## Ag2CuAsO4 (I-4)
DFT-r2SCAN results
density: 6.199 g/cm³
mean distance to the nearest neighbour: 1.918 Å
lattice constant a: 5.054 Å
lattice constant c: 8.772 Å
mean distance from the O site to its 4 nearest neighbours: 2.128 Å

## KMnF2Cl2 (P4/mmm)
DFT-r2SCAN results
density: 2.796 g/cm³
mean distance to the nearest neighbour: 2.288 Å
lattice constant a: 3.882 Å
lattice constant c: 7.996 Å
mean distance from the Mn site to its 4 nearest neighbours: 1.941 Å

## NbZn2Mg intermetallic (P4/mmm)
DFT-r2SCAN results
density: 6.414 g/cm³
mean distance to the nearest neighbour: 2.803 Å
lattice constant a: 4.096 Å
lattice constant c: 3.827 Å
mean distance from the Mg site to its 12 nearest neighbours: 2.834 Å

## MgZn3SSe3 (Cm)
DFT-HSE06 results
density: 4.403 g/cm³
mean distance to the nearest neighbour: 2.426 Å
lattice constant a: 13.36 Å
lattice constant b: 4.018 Å
lattice constant c: 6.986 Å
β of the conventional cell: 100.1 °

## ZrTi3C4 (Pmmm)
DFT-PBEsol results
density: 5.513 g/cm³
mean distance to the nearest neighbour: 2.169 Å
lattice constant a: 3.109 Å
lattice constant b: 4.407 Å
lattice constant c: 6.219 Å
mean distance from the Ti site to its 6 nearest neighbours: 2.188 Å

## zirconium cobalt antimonide ZrCo2Sb2 (I4/mmm)
DFT-r2SCAN results
density: 8.386 g/cm³
mean distance to the nearest neighbour: 2.578 Å
lattice constant a: 4.048 Å
lattice constant c: 10.94 Å
mean distance from the Sb site to its 5 nearest neighbours: 2.500 Å

## Pb4Si3C (P3m1)
DFT-r2SCAN results
density: 7.089 g/cm³
mean distance to the nearest neighbour: 2.462 Å
lattice constant a: 4.227 Å
lattice constant c: 14.00 Å
mean distance from the Pb site to its first shell of neighbours: 2.644 Å

## SrInZn2Ga intermetallic (Imm2)
DFT-r2SCAN results
density: 6.122 g/cm³
mean distance to the nearest neighbour: 2.746 Å
lattice constant a: 4.393 Å
lattice constant b: 4.393 Å
lattice constant c: 11.33 Å
mean distance from the In site to its 4 nearest neighbours: 2.708 Å

## Sn3SSe3Te2 (P3m1)
r²SCAN+D3(BJ) results
density: 5.872 g/cm³
mean distance to the nearest neighbour: 2.749 Å
lattice constant a: 3.888 Å
lattice constant c: 19.02 Å
mean distance from the Sn site to its 6 nearest neighbours: 2.772 Å

## Sn2ZnN (C2/m)
DFT-PBEsol results
density: 7.449 g/cm³
mean distance to the nearest neighbour: 2.538 Å
lattice constant a: 5.838 Å
lattice constant b: 3.382 Å
lattice constant c: 7.423 Å
β of the conventional cell: 105.5 °

## BaZn2Ni intermetallic (R3m)
DFT-r2SCAN results
density: 6.031 g/cm³
mean distance to the nearest neighbour: 2.639 Å
lattice constant a: 4.299 Å
mean distance from the Zn site to its 6 nearest neighbours: 2.522 Å

## NaAlSi (P63/mmc)
DFT-r2SCAN results
density: 1.855 g/cm³
mean distance to the nearest neighbour: 2.721 Å
lattice constant a: 4.176 Å
lattice constant c: 9.253 Å
mean distance from the Na site to its 12 nearest neighbours: 3.341 Å